DFT results

[r²SCANh, of the electrons alone, at long wavelengths] NaCaTiTaO6 (space group Pc): birefringence Δn = 0.037, refractive index = 2.191
[r²SCAN, of the electrons alone, at long wavelengths] smithsonite (ZnCO3) (space group R-3c): birefringence Δn = 0.226, refractive index = 1.800; vs observed: size of the birefringence = 0.228 (smithsonite, at 589 nm), refractive index = 1.7
[r²SCAN, of the electrons alone, at long wavelengths] Cd5OS4 (space group Cmc21): birefringence Δn = 0.018, refractive index = 2.366
[r²SCAN, of the electrons alone, at long wavelengths] zinc-blende ZnO: birefringence Δn = 0.000, refractive index = 2.123; vs observed: ZnO (hexagonal, P63mc): size of the birefringence = 0.016 (at 589 nm); ZnO (wurtzite, P63mc): refractive index = 2 (300 K)